Calculated properties

Calculations on PtAuSn6Bi2 [C2] with GGA-PBEsol yield an average distance from the Pt site to its 8 nearest neighbors of 2.830 angstrom.